Computed values

1. H-covered Si(001)-2×1, neutral Ga atom on Si's site, 2.36 nm² cell: HSE06-D3(BJ)//r²SCAN+rVV10 (remark: its electronic state is in doubt; its k-points omit Γ, so the gap may be too wide) computed Eg,slab (surface states included), Ga in the outermost atomic layer 0.31 eV, slab HOMO level with Ga in the outermost atomic layer, relative to vacuum -5.40 eV, lowest unoccupied state of the slab with Ga in the first atomic layer, relative to E_vac -5.09 eV, computed gap of the thin slab with its surface states (with Ga in the third atomic layer (between the dimer rows)) 0.15 eV, highest occupied level of the slab (with Ga in the third atomic layer (between the dimer rows), relative to vacuum) -5.33 eV, lowest unoccupied level of the slab (with Ga in the third atomic layer (between the dimer rows), relative to vacuum) -5.17 eV
2. β-Si3N4 in P63/m, Hf on Si's site next to O on N's site, charge 0, spin 1/2, on the N site with 3 Si at a mean 1.73 Å, about Cs symmetry, nucleus: Hf with 4 N at 1.99 to 2.61 Å and 1 O at 2.08 Å, part of the defect and with the most spin: PBEsol on HSE06 geometries (remark: hardly checked against measurements for such a metal; this charge is never the stable one; the orbital term is left out, and may be large; the isotropic part lacks core polarization) isotropic hyperfine coupling constant of ¹⁷⁷Hf 13.7 MHz, ¹⁷⁷Hf anisotropic hyperfine parameter b (A∥ = a + 2b) 13.1 MHz
3. rutile GeO2 in P42/mnm, Cu on Ge's site, net spin 4 μB at charge +1 and 3 μB at charge 0: HSE06 (remark: from an extrapolated curve; such values missed their lab check) relaxation energy in charge state +1, from the equilibrium geometry of charge state 0 0.97 eV, mean number of phonons emitted (Huang–Rhys factor) on relaxing in charge state +1 from the charge 0 geometry 22
4. gaseous Ga(PH3), name: (phosphine)gallium: binary-encounter-Bethe (BEB) theory on G0W0 levels//ωB97X-D3(BJ) (remark: this method missed its lab check) peak value of the total electron ionisation cross-section Q_ion 9.96 Å²